Relaxed structures from a DFT study of these cases:
- Se on Si's site with added H near the interface of SiO2 on Si(001)
- Se on Si's site near the interface of SiO2 on Si(001)

They can include metastable forms and reference structures, such as a clean host or a free molecule. Learned potentials proposed many of the starting structures, and made any amorphous part.

A periodic cell (H7O86SeSi165, charge +1), relaxed in r2SCAN:
259
Lattice="12.1738 0 0 0 12.1738 0 -0.3008 0.1299 29.8115" pbc="T T T"
O 5.987 6.077 0.103
Si 9.374 11.255 0.106
O 3.823 1.396 0.207
Si 2.475 8.957 0.402
Si 2.274 0.931 0.531
O 10.434 10.093 0.465
Si 4.5 5.558 0.636
Si 11.741 7.684 0.618
Si 7.13 10.574 0.623
Si 5.299 1.933 0.693
Si 11.924 3.916 0.715
Si 7.476 6.625 0.667
Si 9.577 3.291 0.879
O 9.901 0.305 1.011
Si 2.338 10.991 1.674
Si 3.535 7.348 1.818
Si 6.129 0.09 1.913
Si 1.133 2.445 1.935
Si 7.22 8.599 1.925
Si 10.924 9.439 1.91
Si 8.435 4.975 2.022
Si 12.123 5.875 1.966
Si 4.838 3.745 2.069
Si 9.681 1.404 2.206
Si 4.19 11.571 3.135
Si 1.781 6.65 3.247
Si 5.343 8.02 3.231
Si 0.529 10.428 3.151
Si 2.933 3.152 3.304
Si 9.059 9.108 3.318
Si 7.821 0.703 3.419
Si 11.602 1.794 3.433
Si 6.666 4.299 3.396
Si 10.27 5.566 3.369
Si 3.561 1.233 4.547
Si 1.142 8.561 4.527
Si 6.015 6.192 4.628
Si 4.772 9.816 4.616
Si 10.903 3.691 4.672
Si 2.384 4.929 4.71
Si 9.676 7.356 4.74
Si 8.463 10.979 4.654
Si -0.032 12.122 4.708
Si 7.23 2.501 4.769
Si 1.794 0.623 6.003
Si 5.353 1.86 5.99
Si 0.541 4.318 6.032
Si 4.222 5.542 6.022
Si 7.828 6.748 6.038
Si 11.541 7.985 6.003
Si 2.946 9.171 5.954
Si 6.618 10.384 5.992
Si 10.28 11.575 6.037
Si 9.097 3.083 6.053
Si 6.015 0.053 7.338
Si 9.693 1.251 7.389
Si 1.16 2.469 7.355
Si 4.796 3.691 7.364
Si 8.467 4.911 7.382
Si -0.051 6.149 7.372
Si 3.588 7.37 7.355
Si 7.237 8.573 7.385
Si 10.898 9.77 7.402
Si 2.376 10.982 7.362
Si 7.841 0.654 8.711
Si 11.518 1.878 8.742
Si 2.971 3.094 8.724
Si 6.643 4.273 8.714
Si 10.298 5.534 8.732
Si 1.773 6.742 8.725
Si 5.416 7.96 8.729
Si 0.546 10.412 8.741
Si 4.203 11.621 8.696
Si 9.067 9.158 8.762
Si 4.845 9.828 10.039
Si -0.059 0.067 10.108
Si 3.575 1.263 10.076
Si 7.245 2.467 10.094
Si 10.909 3.717 10.111
Si 2.398 4.922 10.093
Si 6.043 6.1 10.06
Si 9.667 7.308 10.124
Si 1.165 8.57 10.068
Si 8.457 11.018 10.081
Si 3.02 9.219 11.341
Si 5.399 1.86 11.435
Si 4.244 5.492 11.436
Si 11.515 7.974 11.444
Si 6.636 10.423 11.442
Si 10.271 11.648 11.443
Si 1.76 0.669 11.473
Si 9.065 3.106 11.458
Si 0.61 4.277 11.48
Si 7.831 6.69 11.483
Si 3.763 7.441 12.633
Si 6.003 0.065 12.819
Si 9.673 1.302 12.823
Si 4.793 3.655 12.83
Si 11.959 6.06 12.752
Si 7.25 8.578 12.758
Si 10.834 9.791 12.762
Si 2.369 10.967 12.75
Si 1.157 2.465 12.905
Si 8.363 4.846 12.889
H 2.602 7.117 13.47
Si 5.452 8.013 14.126
Si 9.013 9.218 14.126
Si 0.52 10.321 14.05
Si 4.151 11.574 14.132
Si 7.82 0.761 14.164
Si 11.475 1.874 14.238
Si 10.229 5.468 14.186
Si 3.03 3.012 14.257
Si 6.536 4.214 14.283
Se 0.945 6.399 14.871
Si 9.699 7.401 15.439
Si 8.356 11.08 15.441
Si -0.107 12.11 15.45
Si 5.971 6.18 15.46
Si 4.799 9.782 15.524
Si 3.579 1.109 15.649
Si 10.884 3.695 15.65
Si 0.961 8.636 15.656
Si 7.127 2.393 15.762
Si 2.493 4.743 15.769
Si 7.922 6.594 16.662
Si 2.882 9.302 16.804
Si 6.434 10.93 16.798
Si 10.242 11.44 16.758
Si 1.775 12.245 16.829
Si 8.859 3.551 16.914
Si 5.523 1.051 17.027
Si 0.612 4.223 17.044
Si 4.334 5.601 17.025
Si 11.16 8.485 16.97
O 8.276 5.07 17.14
O 2.328 10.763 17.262
O 10.604 9.957 17.369
H 4.817 4.333 17.655
O 0.428 5.675 17.752
H 10.024 0.213 17.883
O 7.83 7.628 17.916
O 3.077 8.389 18.156
O 6.877 10.158 18.189
O 1.299 0.645 18.274
O 0.903 3.193 18.262
O 9.209 3.099 18.445
O 11.33 7.8 18.43
Si 4.152 7.287 18.697
Si 7.027 8.678 18.841
Si 11.697 6.311 18.924
O 10.343 5.455 19.049
O 5.534 8.075 18.993
Si 1.556 1.991 19.119
Si 4.587 1.342 19.235
O 3.166 2.178 19.256
Si 9.658 4.116 19.639
O 4.309 12.01 19.81
O 5.599 2.139 20.215
O 0.409 6.343 20.246
O 3.704 6.696 20.154
O 7.842 8.805 20.221
O 0.783 1.878 20.53
O 10.778 3.37 20.494
O 8.383 4.587 20.48
H 2.118 10.992 20.59
O 6.051 5.7 20.815
O 7.984 1.482 21.091
O 8.674 11.15 21.12
Si 3.445 11.376 21.064
O 10.565 0.846 21.174
Si 11.523 2.157 21.232
H 2.406 7.97 21.169
Si 4.688 6.334 21.422
Si 6.532 2.027 21.538
Si 8.109 9.698 21.55
Si 7.249 4.909 21.561
Si 9.075 0.433 21.669
Si 0.532 6.944 21.736
O 4.191 10.08 21.678
O 1.726 8.025 21.846
O 11.312 7.664 22.095
O 3.332 0.342 22.207
O 6.696 3.51 22.164
O 5.045 7.687 22.212
O 3.976 5.227 22.349
O 6.703 9.806 22.321
O 9.193 9.059 22.539
O 5.845 1.054 22.643
Si 5.217 9.248 22.6
O 0.751 5.662 22.693
O 11.754 2.645 22.752
O 7.763 5.845 22.777
Si 4.319 1.122 23.219
O 3.884 2.671 23.181
O 9.967 4.593 23.211
O 8.985 0.512 23.282
Si 10.38 8.255 23.258
Si 3.853 4.214 23.611
Si 10.971 3.512 23.877
Si 8.944 5.663 23.873
O 9.714 7.056 24.128
Si 1.053 5.284 24.227
O 4.964 9.427 24.195
O 2.432 4.473 24.321
O 11.283 9.162 24.253
O 11.267 0.246 24.475
Si 9.811 0.931 24.6
O 4.231 0.434 24.686
O 10.04 2.524 24.747
O 5.024 4.499 24.699
O -0.119 4.302 24.779
O 1.674 12.002 24.966
O 1.119 6.647 25.072
O 4.811 7.046 25.125
O 8.373 5.111 25.268
Si 5.428 8.503 25.45
O 7.056 8.497 25.596
Si 0.2 12.173 25.616
Si 3.067 12.274 25.763
O 9.025 0.446 25.9
Si 4.936 5.619 25.868
Si 11.171 9.394 25.863
O 9.575 9.442 26.109
O -0.258 10.77 26.324
Si 1.103 7.379 26.51
O 2.252 8.52 26.513
O 0.299 1.339 26.565
Si 8.059 9.266 26.621
O 2.899 1.401 26.725
Si 7.74 5.069 26.747
O 11.854 8.15 26.665
O 3.294 11.005 26.731
O 3.655 5.28 26.773
O 6.269 5.736 26.763
O 7.431 10.746 26.83
O 4.813 8.973 26.876
O 7.458 3.543 27.177
Si 8.253 12.091 27.191
Si 3.319 9.479 27.254
Si 1.55 1.94 27.452
O 1.746 3.559 27.617
O 1.37 6.219 27.631
O 7.247 1.027 27.777
Si 2.468 5.017 27.825
O 8.729 5.867 27.759
O 8.16 8.464 28.019
Si 7.282 2.516 28.402
O 9.319 11.733 28.353
Si 8.743 7.15 28.783
O 3.033 9.387 28.847
O 1.272 1.216 28.879
H -0.151 4.283 29.118
O 5.894 2.635 29.243
H 6.038 10.485 29.194
O 8.565 2.794 29.341
O 3.166 5.151 29.284
O 10.274 7.425 29.312
O 0.679 8.467 29.806

A periodic cell (H7O86SeSi165, charge +1), relaxed in r2SCAN:
259
Lattice="12.1738 0 0 0 12.1738 0 -0.3008 0.1299 29.8115" pbc="T T T"
O 0.963 8.339 0.004
O 5.966 6.086 0.101
Si 9.356 11.264 0.111
O 3.799 1.407 0.209
Si 2.457 8.964 0.402
Si 2.248 0.941 0.531
O 10.408 10.095 0.472
Si 4.479 5.567 0.637
Si 11.726 7.689 0.632
Si 7.109 10.583 0.621
Si 5.279 1.941 0.687
Si 11.898 3.927 0.721
Si 7.455 6.631 0.664
Si 9.552 3.297 0.884
O 9.882 0.307 1.026
Si 2.31 11.001 1.671
Si 3.512 7.356 1.821
Si 6.104 0.097 1.911
Si 1.105 2.455 1.94
Si 7.196 8.606 1.923
Si 10.899 9.445 1.917
Si 8.407 4.981 2.029
Si 12.096 5.881 1.983
Si 4.816 3.752 2.066
Si 9.654 1.412 2.214
Si 4.16 11.584 3.13
Si 5.318 8.03 3.232
Si 0.503 10.439 3.154
Si 2.908 3.164 3.304
Si 1.757 6.66 3.255
Si 9.029 9.112 3.324
Si 7.791 0.709 3.423
Si 11.572 1.809 3.444
Si 6.637 4.302 3.403
Si 10.238 5.574 3.382
Si 3.534 1.244 4.546
Si 1.112 8.571 4.533
Si 5.983 6.199 4.631
Si 4.733 9.829 4.609
Si 10.862 3.7 4.692
Si 2.354 4.938 4.717
Si 8.427 10.983 4.658
Si 12.113 12.133 4.711
Si 7.194 2.501 4.78
Si 9.64 7.364 4.754
Si 1.769 0.636 6.001
Si 5.317 1.86 6.007
Si 0.509 4.328 6.039
Si 4.193 5.551 6.029
Si 11.51 7.998 6.012
Si 2.917 9.181 5.96
Si 6.568 10.398 5.989
Si 10.246 11.585 6.033
Si 9.048 3.09 6.077
Si 7.787 6.756 6.051
Si 5.971 0.049 7.363
Si 9.654 1.248 7.398
Si 1.132 2.477 7.357
Si 4.766 3.7 7.371
Si 8.408 4.922 7.409
Si 12.082 6.157 7.379
Si 3.553 7.377 7.364
Si 7.166 8.586 7.379
Si 10.862 9.787 7.405
Si 2.348 10.997 7.362
Si 7.801 0.659 8.73
Si 11.486 1.881 8.735
Si 2.948 3.097 8.726
Si 10.252 5.544 8.737
Si 1.738 6.748 8.729
Si 8.995 9.19 8.725
Si 0.518 10.444 8.738
Si 4.159 11.608 8.732
Si 6.581 4.289 8.761
Si 5.367 7.956 8.762
Si 1.102 8.584 10.047
Si -0.075 0.093 10.126
Si 3.562 1.278 10.087
Si 7.225 2.477 10.116
Si 10.885 3.714 10.101
Si 2.358 4.918 10.093
Si 5.96 6.11 10.14
Si 9.554 7.345 10.067
Si 4.78 9.8 10.093
Si 8.409 11.016 10.097
Si 11.382 8.037 11.333
Si 2.92 9.202 11.396
Si 10.237 11.669 11.439
Si 1.753 0.726 11.491
Si 5.39 1.857 11.453
Si 9.061 3.115 11.466
Si 0.571 4.291 11.466
Si 4.141 5.467 11.534
Si 7.791 6.688 11.508
Si 6.59 10.398 11.472
Si 11.934 6.176 12.596
Si 10.777 9.81 12.748
Si 6.001 0.057 12.836
Si 9.685 1.322 12.834
Si 3.547 7.406 12.762
Si 7.126 8.527 12.805
Si 2.33 11.007 12.758
Si 4.822 3.627 12.895
Si 8.447 4.873 12.913
Si 1.212 2.535 12.954
Se 1.531 6.826 14.007
Si 0.459 10.42 14.042
Si 8.95 9.206 14.112
Si 4.163 11.5 14.131
Si 7.84 0.751 14.173
Si 11.508 1.927 14.23
Si 10.357 5.529 14.187
Si 5.328 7.907 14.246
Si 6.616 4.208 14.302
Si 3.123 2.934 14.375
Si 9.714 7.422 15.415
Si 8.38 11.068 15.447
Si 1.026 8.654 15.467
Si -0.09 12.191 15.464
Si 11.023 3.755 15.642
H 2.853 5.858 15.638
Si 6 6.094 15.565
Si 4.818 9.765 15.572
Si 3.628 0.987 15.668
Si 7.203 2.388 15.78
Si 2.925 4.47 16.139
Si 7.979 6.595 16.672
Si 10.291 11.422 16.741
Si 11.26 8.436 16.85
Si 2.886 9.23 16.771
Si 6.478 10.927 16.816
Si 8.974 3.568 16.905
Si 1.801 12.167 16.864
Si 5.573 1.04 17.039
Si 0.789 4.214 17.05
O 8.38 5.08 17.138
O 10.779 9.936 17.24
O 2.244 10.642 17.301
Si 4.72 5.308 17.381
O 0.558 5.705 17.66
H 10.035 0.1 17.932
O 7.854 7.613 17.939
O 3.109 8.185 18.02
H 5.601 4.398 18.164
O 6.948 10.161 18.199
O 1.345 0.615 18.296
O 0.848 3.172 18.303
O 11.44 7.791 18.327
O 9.311 3.106 18.437
Si 4.234 7.214 18.709
Si 11.819 6.316 18.85
Si 7.057 8.68 18.854
O 10.478 5.441 18.998
O 5.543 8.133 18.993
Si 1.567 1.979 19.126
Si 4.599 1.348 19.231
O 3.18 2.194 19.234
Si 9.748 4.141 19.623
O 4.31 12.016 19.802
O 5.601 2.142 20.224
O 0.497 6.375 20.196
O 3.749 6.741 20.202
O 7.858 8.803 20.243
O 8.461 4.653 20.432
O 0.815 1.858 20.549
O 10.822 3.392 20.532
H 2.146 10.982 20.625
O 6.109 5.736 20.812
O 7.994 1.454 21.057
O 8.729 11.137 21.147
Si 3.476 11.38 21.075
O 10.586 0.856 21.169
Si 11.557 2.156 21.246
H 2.473 7.959 21.193
Si 4.751 6.358 21.447
Si 6.563 2.034 21.525
Si 7.321 4.934 21.525
Si 8.144 9.692 21.57
Si 9.1 0.438 21.667
Si 0.581 6.95 21.703
O 4.243 10.095 21.688
O 1.767 8.036 21.843
O 6.774 3.526 22.113
O 11.356 7.659 22.069
O 3.374 0.356 22.211
O 5.111 7.702 22.249
O 4.046 5.237 22.359
O 6.748 9.829 22.357
O 9.222 9.024 22.544
Si 5.26 9.268 22.623
O 5.882 1.088 22.658
O 0.79 5.659 22.655
O 11.789 2.622 22.774
O 7.822 5.852 22.761
Si 4.353 1.139 23.227
O 3.91 2.687 23.19
O 9.989 4.561 23.218
Si 10.427 8.235 23.245
O 9.001 0.562 23.278
Si 3.894 4.229 23.619
Si 11.01 3.502 23.89
Si 8.984 5.651 23.872
O 9.783 7.029 24.124
Si 1.084 5.304 24.198
O 11.314 9.156 24.242
O 4.981 9.444 24.215
O 2.47 4.508 24.315
O 11.273 0.227 24.47
Si 9.83 0.939 24.606
O 4.25 0.449 24.693
O 5.058 4.504 24.715
O 10.094 2.523 24.786
O -0.078 4.319 24.765
O 1.135 6.673 25.036
O 1.691 12.003 24.96
O 4.808 7.054 25.141
O 8.389 5.12 25.268
Si 5.435 8.509 25.465
O 7.063 8.495 25.604
Si 0.213 12.166 25.606
Si 3.08 12.28 25.762
O 9.033 0.449 25.897
Si 4.952 5.627 25.881
Si 11.184 9.39 25.851
O 9.588 9.441 26.093
O -0.241 10.763 26.318
Si 1.115 7.384 26.486
O 2.261 8.526 26.505
O 0.306 1.335 26.553
Si 8.073 9.268 26.617
O 2.902 1.401 26.73
Si 7.752 5.077 26.745
O 11.862 8.145 26.655
O 3.305 11.01 26.73
O 3.679 5.267 26.787
O 6.288 5.758 26.769
O 7.443 10.748 26.826
O 4.819 8.977 26.892
O 7.454 3.551 27.174
Si 8.255 12.099 27.187
Si 3.322 9.485 27.257
Si 1.548 1.941 27.447
O 1.744 3.56 27.611
O 1.377 6.216 27.598
O 7.241 1.035 27.764
Si 2.469 5.016 27.817
O 8.74 5.867 27.765
O 8.174 8.47 28.018
Si 7.267 2.521 28.395
O 9.312 11.749 28.361
Si 8.738 7.152 28.786
O 3.016 9.394 28.847
O 1.254 1.226 28.876
H -0.171 4.303 29.126
O 5.873 2.634 29.232
H 6.021 10.494 29.19
O 8.541 2.798 29.347
O 3.142 5.16 29.288
O 10.265 7.425 29.326

A periodic cell (H7O86SeSi165, charge +1), relaxed in r2SCAN:
259
Lattice="12.1738 0 0 0 12.1738 0 -0.3008 0.1299 29.8115" pbc="T T T"
O 0.974 8.331 0.002
O 5.972 6.074 0.101
Si 9.366 11.256 0.103
O 3.812 1.393 0.214
Si 2.469 8.952 0.4
Si 2.261 0.928 0.531
O 10.418 10.087 0.468
Si 4.485 5.555 0.637
Si 11.735 7.681 0.627
Si 7.119 10.572 0.616
Si 5.292 1.926 0.691
Si 11.908 3.914 0.72
Si 7.463 6.621 0.66
Si 9.561 3.284 0.883
O 9.887 0.296 1.024
Si 2.325 10.987 1.673
Si 3.521 7.344 1.822
Si 6.115 0.083 1.915
Si 1.114 2.44 1.94
Si 7.205 8.595 1.92
Si 10.909 9.437 1.913
Si 8.414 4.968 2.025
Si 12.105 5.871 1.976
Si 4.824 3.739 2.066
Si 9.663 1.399 2.214
Si 4.174 11.567 3.137
Si 5.328 8.017 3.232
Si 0.514 10.426 3.152
Si 2.917 3.147 3.305
Si 1.765 6.646 3.252
Si 9.039 9.102 3.32
Si 7.802 0.696 3.426
Si 11.582 1.793 3.443
Si 6.644 4.29 3.404
Si 10.246 5.562 3.375
Si 1.121 8.557 4.53
Si 3.541 1.227 4.551
Si 5.991 6.187 4.631
Si 4.75 9.811 4.62
Si 10.871 3.689 4.684
Si 2.362 4.923 4.713
Si 9.648 7.352 4.747
Si 8.438 10.969 4.661
Si 12.123 12.117 4.713
Si 7.2 2.487 4.782
Si 1.775 0.619 6.007
Si 5.323 1.841 6.011
Si 0.517 4.314 6.035
Si 4.199 5.537 6.027
Si 7.797 6.747 6.047
Si 11.518 7.981 6.005
Si 2.925 9.166 5.96
Si 6.59 10.378 6.003
Si 10.257 11.568 6.036
Si 9.059 3.083 6.069
Si 9.662 1.241 7.388
Si 1.135 2.464 7.357
Si 4.771 3.686 7.371
Si 8.421 4.916 7.401
Si 12.094 6.144 7.375
Si 3.561 7.363 7.364
Si 7.197 8.567 7.4
Si 10.87 9.764 7.404
Si 2.351 10.975 7.369
Si 5.975 12.203 7.371
Si 7.812 0.654 8.718
Si 11.488 1.867 8.735
Si 2.951 3.083 8.725
Si 6.593 4.283 8.748
Si 10.265 5.53 8.733
Si 1.745 6.735 8.73
Si 0.519 10.411 8.741
Si 4.158 11.583 8.742
Si 5.377 7.949 8.757
Si 9.034 9.159 8.76
Si -0.088 0.063 10.109
Si 3.555 1.259 10.085
Si 7.229 2.474 10.102
Si 10.877 3.703 10.099
Si 2.363 4.909 10.092
Si 5.982 6.11 10.123
Si 9.619 7.306 10.116
Si 1.113 8.56 10.068
Si 4.782 9.774 10.112
Si 8.417 11.013 10.081
Si 5.391 1.859 11.43
Si 11.458 7.976 11.43
Si 2.912 9.178 11.433
Si 10.232 11.647 11.436
Si 1.735 0.671 11.468
Si 9.053 3.109 11.47
Si 0.574 4.255 11.457
Si 4.16 5.47 11.511
Si 7.806 6.69 11.502
Si 6.601 10.416 11.453
Si 12.015 6.08 12.72
Si 5.993 0.073 12.815
Si 9.665 1.302 12.826
Si 3.64 7.397 12.78
Si 7.17 8.561 12.766
Si 10.781 9.791 12.755
Si 2.33 10.995 12.782
Si 1.165 2.472 12.902
Si 4.814 3.634 12.858
Si 8.421 4.873 12.913
Si 0.451 10.371 14.046
Si 8.956 9.214 14.127
Si 4.155 11.592 14.127
Si 7.815 0.761 14.167
Si 11.479 1.888 14.228
Si 10.32 5.516 14.214
Se 1.688 6.705 14.247
Si 5.39 8.023 14.21
Si 3.046 2.984 14.273
Si 6.565 4.241 14.305
Si 9.673 7.412 15.443
Si 5.944 6.18 15.506
Si 8.358 11.086 15.451
Si -0.098 12.153 15.467
Si 10.888 3.703 15.639
Si 0.98 8.706 15.611
Si 4.787 9.848 15.55
Si 3.585 1.087 15.67
Si 2.53 4.805 15.677
Si 7.132 2.397 15.761
H 3.401 7.606 16.22
Si 7.905 6.595 16.675
Si 10.26 11.445 16.747
Si 2.936 9.101 16.786
Si 6.445 10.949 16.803
Si 1.812 12.149 16.838
Si 8.859 3.558 16.91
Si 0.631 4.277 16.935
Si 11.172 8.461 16.913
Si 5.541 1.062 17.032
Si 4.242 5.734 17.039
O 8.268 5.071 17.145
O 2.3 10.648 17.195
O 10.671 9.954 17.298
H 4.677 4.416 17.648
O 0.421 5.729 17.634
H 10.016 0.169 17.907
O 7.825 7.638 17.919
O 1.02 3.212 18.099
O 6.873 10.161 18.189
O 1.351 0.627 18.261
O 9.221 3.103 18.436
O 11.353 7.817 18.391
O 3.07 8.52 18.35
Si 4.12 7.355 18.779
Si 11.717 6.323 18.863
Si 7.027 8.687 18.855
Si 1.596 2.017 19.037
O 10.367 5.459 18.977
O 5.55 8.078 19.06
Si 4.612 1.355 19.235
O 3.198 2.196 19.234
Si 9.669 4.145 19.611
O 4.335 12.024 19.812
O 5.619 2.151 20.221
O 0.421 6.316 20.192
O 3.706 6.722 20.234
O 7.873 8.824 20.218
O 0.787 1.962 20.433
O 10.784 3.419 20.484
O 8.405 4.638 20.452
H 2.149 10.995 20.599
O 6.069 5.708 20.825
O 10.595 0.878 21.133
O 8.006 1.473 21.068
H 2.42 7.973 21.149
O 8.734 11.15 21.123
Si 3.478 11.379 21.063
Si 11.547 2.196 21.186
Si 6.564 2.029 21.533
Si 4.724 6.35 21.46
Si 8.147 9.706 21.55
Si 9.116 0.446 21.648
Si 7.276 4.922 21.552
Si 0.549 6.929 21.685
O 4.233 10.089 21.685
O 1.695 8.057 21.779
O 11.316 7.607 22.076
O 3.368 0.346 22.211
O 6.751 3.511 22.153
O 5.107 7.698 22.25
O 6.746 9.831 22.331
O 4.028 5.237 22.391
O 9.223 9.043 22.531
O 5.881 1.062 22.648
O 0.826 5.657 22.646
Si 5.261 9.265 22.611
O 11.789 2.657 22.715
O 7.787 5.848 22.778
Si 4.355 1.122 23.224
O 3.92 2.672 23.199
O 9.982 4.583 23.201
Si 10.406 8.229 23.242
O 9.028 0.539 23.262
Si 3.892 4.212 23.635
Si 11.008 3.514 23.85
Si 8.965 5.654 23.873
O 9.739 7.043 24.132
Si 1.094 5.294 24.192
O 11.313 9.141 24.231
O 4.997 9.442 24.207
O 2.467 4.478 24.334
O 11.299 0.234 24.457
Si 9.85 0.935 24.587
O 4.263 0.432 24.692
O 10.101 2.523 24.741
O -0.085 4.32 24.74
O 5.058 4.489 24.731
O 1.147 6.661 25.035
O 1.706 11.994 24.959
O 4.821 7.048 25.135
O 8.392 5.101 25.269
Si 5.447 8.504 25.456
O 7.074 8.489 25.6
Si 0.228 12.16 25.6
Si 11.194 9.381 25.839
Si 3.095 12.269 25.763
O 9.06 0.451 25.888
Si 4.958 5.625 25.883
O 9.599 9.434 26.093
O -0.233 10.756 26.303
Si 1.123 7.374 26.483
O 2.272 8.514 26.506
O 0.319 1.325 26.553
O 11.873 8.138 26.646
Si 8.084 9.264 26.612
O 2.918 1.392 26.73
Si 7.757 5.071 26.746
O 3.313 11 26.735
O 3.685 5.277 26.795
O 6.295 5.757 26.772
O 7.461 10.748 26.814
O 4.831 8.969 26.886
O 7.457 3.549 27.182
Si 8.276 12.097 27.174
Si 3.334 9.473 27.255
Si 1.562 1.931 27.445
O 1.756 3.551 27.61
O 1.378 6.207 27.6
O 7.259 1.029 27.752
Si 2.474 5.01 27.818
O 8.748 5.864 27.762
O 8.181 8.469 28.016
Si 7.279 2.51 28.395
O 9.326 11.744 28.355
Si 8.745 7.149 28.781
O 3.031 9.379 28.847
O 1.268 1.217 28.876
H -0.162 4.284 29.125
O 5.888 2.614 29.237
H 6.026 10.486 29.188
O 8.555 2.783 29.346
O 3.145 5.15 29.291
O 10.272 7.419 29.323
